DFT results

Crystal, Space group, System, Functional, Remark, Result
Al2PtIrMg4, "P-6m2, No. 187", -, vdW-DF-cx, -, density of states within about 0.2 eV of the Fermi level 0.433 states/eV per atom
Cd4SSeTe2, "R3m, No. 160", at 3 GPa, PBEsol, -, density of states within about 0.2 eV of the Fermi level 0.260 states/eV per atom
AlNiSc, "P-62m, No. 189", -, PBEsol, -, density of states within about 0.2 eV of the Fermi level 0.804 states/eV per atom
CuAl, Pm-3m, +1.6% biaxial strain in the (001) plane, HSE06, -, "density of states within about 0.2 eV of the Fermi level 0.267 states/eV per atom; mean Fermi velocity 9.395 10⁵ m/s; mean in-plane stress, positive in tension -0.109 GPa"
Ag2Rh3Zn, P4/mmm, -, r2SCAN+SOC, -, "density of states within about 0.2 eV of the Fermi level 1.110 states/eV per atom; largest spin moment on one atom 0.956 μB; largest orbital moment on one atom, in size 0.100 μB"
PtAgCaGe2, "I-4m2, No. 119", -, BLYP, -, density of states within about 0.2 eV of the Fermi level 0.465 states/eV per atom
PdAu3, "P63/mmc, No. 194", on the lattice of Au3Cu, PBEsol, -, density of states within about 0.2 eV of the Fermi level 0.306 states/eV per atom
Zn4Co2Mn, "R-3m, No. 166", -, LDA+SOC, -, "density of states within about 0.2 eV of the Fermi level 0.482 states/eV per atom; largest spin moment on one atom 2.930 μB; largest orbital moment on one atom, in size 0.022 μB"
D022 VNi3, I4/mmm, +2.25% shear strain between [100] and [001], optB88-vdW, -, density of states within about 0.2 eV of the Fermi level 0.684 states/eV per atom; mean Fermi velocity 2.692 10⁵ m/s; energy relative to the unstrained cell 2.043 meV/atom; shear stress 2.784 GPa
Pb2Cu2ScCa, "P-3m1, No. 164", -, r²SCAN, -, density of states within about 0.2 eV of the Fermi level 0.409 states/eV per atom
ScRhAu4, C2/m, -, r²SCAN, -, "density of states within about 0.2 eV of the Fermi level 0.524 states/eV per atom; Drude plasma energy (mean over directions) 4.083 eV; resistivity times mean free path, ρλ (mean over directions) 14.75 10⁻¹⁶ Ω m²"
Ni3PdSi4, "Amm2, No. 38", "+2% biaxial strain in the (100) plane, other dimensions held", vdW-DF-cx, -, density of states within about 0.2 eV of the Fermi level 0.297 states/eV per atom
NbHfSc2O, "P4/mmm, No. 123", -, LAK, -, density of states within about 0.2 eV of the Fermi level 0.756 states/eV per atom
SnAuSb2, "Cmmm, No. 65", at 1 GPa, PBEsol, -, density of states within about 0.2 eV of the Fermi level 0.449 states/eV per atom; mean Fermi velocity 9.464 10⁵ m/s
Sn2AsS, "R-3m, No. 166", -, HISS, -, density of states within about 0.2 eV of the Fermi level 0.395 states/eV per atom
orthorhombic tricopper germanide, -, +1.5% biaxial strain in the (001) plane, PBEsol+D3(BJ), -, density of states within about 0.2 eV of the Fermi level 0.256 states/eV per atom
CuPt7, "Fm-3m, No. 225", -, LAK, doubtful, density of states within about 0.2 eV of the Fermi level 1.327 states/eV per atom
MoB3, C2/m, -, r²SCAN, -, density of states within about 0.2 eV of the Fermi level 0.294 states/eV per atom
GaZn2Rh4Hf, "P4/mmm, No. 123", -, WC, -, density of states within about 0.2 eV of the Fermi level 0.208 states/eV per atom
Mo4WNb, "Cmm2, No. 35", -, optB88-vdW, -, density of states within about 0.2 eV of the Fermi level 0.530 states/eV per atom
SnInAu2, "I-4m2, No. 119", -, PBEsol, -, "density of states within about 0.2 eV of the Fermi level 0.351 states/eV per atom; mean Fermi velocity 10.12 10⁵ m/s; Drude plasma energy (mean over directions) 7.273 eV; Drude plasma energy (in the basal plane) 7.418 eV; Drude plasma energy (along c) 6.974 eV; resistivity times mean free path, ρλ (mean over directions) 10.71 10⁻¹⁶ Ω m²"
kotulskite (PdTe), P63/mmc, -1.5% uniaxial strain along [0001], v2-sregTM, -, density of states within about 0.2 eV of the Fermi level 0.526 states/eV per atom; mean Fermi velocity 5.682 10⁵ m/s
Al4AgMg, "C2/m, No. 12", +2.4% biaxial strain in the (001) plane, PBEsol, -, "density of states within about 0.2 eV of the Fermi level 0.369 states/eV per atom; energy relative to the unstrained cell 5.286 meV/atom; mean in-plane stress, positive in tension 1.512 GPa"
CuMnP4, "P2/m, No. 10", -, AM05, -, density of states within about 0.2 eV of the Fermi level 0.371 states/eV per atom
Rh2Cu, "P-3m1, No. 164", on the lattice of IrRh2, r²SCAN, -, "density of states within about 0.2 eV of the Fermi level 1.229 states/eV per atom; mean Fermi velocity 3.660 10⁵ m/s; Drude plasma energy (mean over directions) 6.709 eV; Drude plasma energy (in the basal plane) 7.091 eV; Drude plasma energy (along c) 5.870 eV; resistivity times mean free path, ρλ (mean over directions) 6.080 10⁻¹⁶ Ω m²"
YPtAs, P63mc, -, TPSS, -, density of states within about 0.2 eV of the Fermi level 0.368 states/eV per atom
GeTi3C3Sn, Amm2, -, HSE06, -, density of states within about 0.2 eV of the Fermi level 0.296 states/eV per atom
NbTaGe, "Fmmm, No. 69", -2% uniaxial strain along [001], HSE06, -, "density of states within about 0.2 eV of the Fermi level 0.457 states/eV per atom; energy relative to the unstrained cell 6.243 meV/atom; uniaxial stress, positive in tension -5.844 GPa"
NiRhCa, "Imma, No. 74", -, PBEsol, -, "density of states within about 0.2 eV of the Fermi level 0.767 states/eV per atom; shear modulus (Hill average) 56.96 GPa; Young's modulus (Hill average) 148.2 GPa; Drude plasma energy (mean over directions) 4.008 eV; resistivity times mean free path, ρλ (mean over directions) 12.36 10⁻¹⁶ Ω m²; Poisson's ratio (Hill average) 0.301"
CuNiSr2Sb2, "P-6m2, No. 187", +2.4% biaxial strain in the (0001) plane, HSE06, -, "density of states within about 0.2 eV of the Fermi level 0.294 states/eV per atom; energy relative to the unstrained cell 13.44 meV/atom; mean in-plane stress, positive in tension 3.304 GPa"
InGa3AsSb3, Cm, -, TASK, -, density of states within about 0.2 eV of the Fermi level 0.348 states/eV per atom
Al3IrLa, "I4mm, No. 107", -, PBEsol, -, density of states within about 0.2 eV of the Fermi level 0.618 states/eV per atom; shear modulus (Hill average) 36.92 GPa; Young's modulus (Hill average) 98.46 GPa; elastic constant C11 145.5 GPa; elastic constant C12 56.80 GPa; elastic constant C13 81.03 GPa